We ran harmonic transition-state theory on optB88-vdW//rev-vdW-DF2 on the reaction Ru(EtCp)(dmpd)* → Ru(dmpd)* + (EtCp)* on Ru(0001) (dmpd: 2,4-dimethylpentadienyl) (remark: the same calculation in rev-vdW-DF2 missed its lab check on barriers; an adsorbed state has a lower form, perhaps behind a barrier; a lower path, on which other bonds change too, may exist; DFT didn't follow the whole path; the saddle is mainly another motion than the bond's breaking) and found that its log10 of the forward rate constant in s⁻¹ (200 °C) is 2.6, its log10 of the forward rate constant in s⁻¹ (300 °C) is 4.3 and its log10 of the forward rate constant in s⁻¹ (400 °C) is 5.5. We ran r2SCAN + Boltzmann transport with a constant relaxation time on Sr (space group Im-3m) (r2SCAN structure) (remark: this method missed its lab check on Hall coefficients for a constant mean free path) and found that its ordinary weak-field Hall coefficient at 295 K (negative if electron-like) is 13.0 ×10⁻¹⁰ m³/C.